{"formula": "GdGa18B5N24(1-13) surface", "sg": "P1", "xc": "r²SCAN", "surface energy σ [J/m2]": 1.53}
{"formula": "Sc2Mg3Sn3(10-12) surface", "sg": "P63/mcm", "xc": "r²SCAN", "surface energy σ [J/m2]": 0.76}